First-principles data

* gas-phase dissociative ionization e⁻ + V(O)Me2 → VMe2⁺ (rearranged) + O + 2 e⁻: PBE0-D3(BJ)//ωB97X-D3(BJ) (remark: not checked against measurements) thermodynamic threshold (T = 0 K) 12.65 eV
* gas-phase dissociative ionization e⁻ + Te(SiMe3)2 → Te(SiMe3)⁺ + SiMe3 + 2 e⁻: PBE0-D3(BJ)//ωB97X-D3(BJ) (remark: not checked against measurements) thermodynamic threshold (T = 0 K) 10.81 eV